Simulation summary

Compound; Space group; Functional; Remark; Calculated energy band gap [eV]; experiment
BaAgAuGeSe₄; No. 5; r2SCAN+rVV10; -; 0.37; -
Ba₃Rh₂ZrO₉; No. 194; DFT-r2SCAN; -; 0.00; -
Y2Be2SiO7; P-421m; DFT-r2SCAN; -; 5.91; -
Ba₃Fe₂O₅Br₂; No. 199; r2SCAN+U; -; 3.38; -
calcite-type GaBO₃; -; DFT-r2SCAN; -; 5.03; -
CuGaTeS; No. 9; DFT-r2SCAN; -; 0.92; -
La₃Ni₂B₂N₃; No. 139; DFT-r2SCAN; -; 0.00; band gap 0 eV (a metal, no gap)
MnF2; Pbcn; r2SCAN+U; -; 3.71; MnF2 (rutile, P42/mnm): band gap 9.0 eV
Ba₃LaInO₆; No. 167; DFT-r2SCAN; -; 3.63; -
CoHfF₆; No. 148; r2SCAN+U; -; 4.06; -
Zn₃InAlO₆; No. 160; DFT-r2SCAN; -; 1.87; -
BiPtSbO6; P-31c; DFT-r2SCAN; -; 1.82; -
ScHCl; No. 166; r2SCAN+rVV10; -; 0.00; -
GaCr5Se8; F-43m; DFT-r2SCAN; -; 0.00; -
Ba₄AgAuO₆; No. 63; DFT-r2SCAN; -; 2.22; -
In₃Te₂Se; No. 139; r2SCAN+rVV10; -; 0.00; -
Ag₂ReCl₆; No. 148; r2SCAN+rVV10; -; 1.46; -
MnH2P2O7; C2/c; r2SCAN+U; -; 4.72; -
α-Tb₂S₃; -; DFT-r2SCAN; 4f levels left out; 0.88; -
Ba₃SrN₂F₂; No. 8; DFT-r2SCAN; -; 1.47; -
orthorhombic CaH₂; -; DFT-r2SCAN; -; 3.51; -
Nd₂O₂(CN₂); No. 164; DFT-r2SCAN; 4f levels left out; 4.13; -
ZnGeF₆; No. 148; DFT-r2SCAN; -; 5.52; -
Rb₂HgSnTe₄; No. 121; r2SCAN+rVV10; -; 0.80; -
LiY(BH4)4; P-42m; r2SCAN+rVV10; -; 6.03; -
Y₆MnSi₂S₁₄; No. 143; DFT-r2SCAN; -; 1.71; -
NaErO₂; No. 15; DFT-r2SCAN; 4f levels left out; 4.98; -
Sr₂Ca₂BiSbO; No. 107; r2SCAN+rVV10; -; 1.12; -
VP₂O₇; No. 4; r2SCAN+U; -; 1.11; -
Zr3As2; Pnma; DFT-r2SCAN; -; 0.00; -
Hg₃TeS₂; No. 9; r2SCAN+rVV10; -; 0.00; -
Pt₂Se₃S; No. 164; r2SCAN+rVV10; -; 0.07; -